We ran r²SCAN+rVV10 on amorphous In2O3–Ga2O3 (62 mol% In2O3, 38 mol% Ga2O3) (remark: a learned potential made the glass) and found that its density is 6.37 g/cm³. We ran r²SCAN+rVV10 on amorphous (HfO2)0.697(Ta2O5)0.124(SiO2)0.18 (remark: a learned potential made the glass) and found that its density is 7.98 g/cm³. We ran r²SCAN+rVV10 on amorphous Al0.7Si0.3O0.84N0.54 (remark: a learned potential made the glass) and found that its density is 3.06 g/cm³. When amorphous Co63Zr14Ta12Fe11 (at.%) is calculated with DFT-r2SCAN (remark: a learned potential made the glass; some cells are partly ordered), the density is 9.69 g/cm³.